Calculated properties

With r2SCAN, we obtain for RuPdK2O6 (Imma) a total magnetic moment per atom of 0.00 Bohr magnetons per atom.
Calculations on HfCa2O4 (Pbam) with r2SCAN+rVV10 yield a total magnetic moment per atom of 0.00 Bohr magnetons per atom.
Calculations on CoLa2PbO6 (P2_1/c) with r2SCAN yield a total magnetic moment per atom of 0.00 Bohr magnetons per atom.
With PBE, we obtain for KNa3WO5 (C2/m) a total magnetic moment per atom of 0.00 Bohr magnetons per atom.